Q: What does DFT-r2SCAN give for rhombohedral Sn₄InSb (space group R3̄m) (remark: on (0001))?
A: The zero-charge potential computed with the r²SCAN functional is 0.18 V and the Cdl (r2SCAN) is 13.5 μF/cm².